DFT results

C2N2Nb3Ti (I4/mmm, No. 139), neutral point defect N_i, supercell of 32 atoms by DFT (r2SCAN) → D(E) averaged from about 0.4 eV below to about 0.4 eV above E_F 0.364 states/eV per atom
AlRuZr (P31m, No. 157), neutral point defect Vac_Zr, supercell of 27 atoms by BEEF-vdW → D(E) averaged from about 0.4 eV below to about 0.4 eV above E_F 0.665 states/eV per atom
Ca2SrZn2 (C2/m, No. 12) by SOGGA → D(E) averaged from about 0.4 eV below to about 0.4 eV above E_F 0.864 states/eV per atom
Cs5CuSb2 (R-3m, No. 166) by r²SCAN+rVV10 → V/N 43.1 Å³ per atom
AsCaClZn, freestanding sheet by N12 → valence band maximum below the vacuum level 4.76 eV
Co5Fe2Ni5 (C2/m, No. 12), neutral point defect H_i, supercell of 36 atoms by DFT (r2SCAN) → maximum host-atom displacement Δr_max 0.058 Å
Ag3Au4Bi (Pmma, No. 51), point defect Cd_Au (site 1 of 2), on 1 of 16 sublattice sites by DFT (r2SCAN) → substitution energy -0.15 eV
Al4As6Ga3P (Cm, No. 8) by hybrid DFT (HSE06) → calculated widest gap in the density of states around E_F 2.120 eV, calculated electronic gap between occupied and empty levels 2.120 eV
ICl (Cm), Br substituting for Cl (2-fold site), 1 in 16 by DFT (r2SCAN) (remark: doubtful: it includes the strain energy of another functional's geometry) → substitution energy 0.08 eV
Au8CuGe2 (C2/m), neutral N interstitial, 33-atom cell by DFT (r2SCAN) → D(E) averaged from about 0.4 eV below to about 0.4 eV above E_F 0.292 states/eV per atom
Al4Cu3 (R3m, No. 160) by PET-OMat-S (machine-learned potential) → elastic stiffness coefficient c44 37.83 GPa, ν_VRH 0.349, speed of sound (longitudinal, polycrystalline) 5.525 km s⁻¹, transverse acoustic velocity v_T in polycrystalline form 2.657 km s⁻¹, θ_D^el 368.2 K
Ca2Mg3Y (P4/mmm) by hybrid DFT (HSE06) → D(E) averaged from about 0.2 eV below to about 0.2 eV above E_F 0.775 states/eV per atom
As3Ba2Ta (Cmcm, No. 63) by DFT (PBEsol) → V/N 27.5 Å³ per atom
bismuth oxyselenide (I4/mmm, No. 139) by hybrid DFT (HSE06) → calculated band gap 1.14 eV
Al4Se2SiSn (I-4, No. 82) by hybrid DFT (HSE06) → E_f -0.33 eV atom⁻¹
rhombohedral Bi (R-3m) by SCAN+rVV10 (remark: doubtful) → D(E) averaged from about 0.4 eV below to about 0.4 eV above E_F 0.184 states/eV per atom
IrRhSnZn (F-43m, No. 216) by MACE-MPA-0 (machine-learned potential) → isotropic shear modulus μ (Hill approximation) 40.65 GPa, Young's modulus (Voigt–Reuss–Hill average) 113.5 GPa, elastic stiffness coefficient c11 196.2 GPa, elastic stiffness coefficient c12 173.4 GPa, elastic stiffness coefficient c44 87.96 GPa, ν_VRH 0.396
Y4N3 (R-3m), (11-20) surface, 5.2 Å film by DFT (PBEsol) → electron work function 2.68 eV
Ga2InP2Sb (Cm, No. 8), (010) surface, 6.2 Å slab by sX-LDA → electron affinity (EA) 4.84 eV
Ag4CoSc5 (P4/mmm, No. 123), (110) surface, 4.6 Å slab by DFT (PBEsol) (remark: doubtful) → net magnetization 0.00 μB/atom
cubic SrTiO3 (Pm-3m), Re substituting for Sr, 1 in 8 by DFT (PBEsol) (remark: doubtful: the cell's symmetry or starting geometry may have kept it from a lower structure) → total spin magnetic moment of the cell 5 μB, maximum local spin moment 3.900 μB
Mg5Sc4 (I4/mmm, No. 139) by hybrid DFT (HSE06) (remark: doubtful: it includes the strain energy of another functional's geometry) → E_f -0.04 eV atom⁻¹
BaF6Re (R-3m, No. 166) by SevenNet-0 (machine-learned potential) → E_f -2.73 eV atom⁻¹
NbV5W4 (P4/mmm, No. 123), (110) surface, 8.6 Å slab by BLYP → electron work function 3.93 eV
N5Nb2Ti2Zr (I4mm, No. 107), (110) surface, 8.7 Å slab by HSEsol → electron work function 2.53 eV
As5Ga4In (I-4m2, No. 119), (100) surface, 8.1 Å slab by SevenNet-l3i5 (machine-learned potential) → surface energy γ 0.51 J/m^2
EuFSbZn, (100)-oriented film, ~8 Å thick, outermost Sb replaced by P by DFT (r2SCAN) → electron affinity (EA) 2.04 eV
Ca2Ge3Pd4Sc (P-4m2, No. 115), point defect Sb_Ge (8-fold site), 6.67% Sb substitution by DFT (PBEsol) → D(E) averaged from about 0.4 eV below to about 0.4 eV above E_F 0.576 states/eV per atom
AuCl4K5 (C2/m, No. 12), (010) surface, 8.9 Å slab by hybrid DFT (HSE06) → valence band maximum below the vacuum level 5.10 eV
Al2CoIrO8 (Immm, No. 71) by DFT (PBEsol) (remark: doubtful) → V/N 9.3 Å³ per atom
tetragonal scheelite BiVO4 (I41/a), Te substituting for V, 1 in 4 by LMBJ → total spin magnetic moment of the cell 1 μB, maximum local spin moment 0.237 μB
Cu2PdPt8 (C2/m, No. 12), (100) surface, 13.4 Å slab by DFT (r2SCAN) → surface energy γ 2.02 J/m^2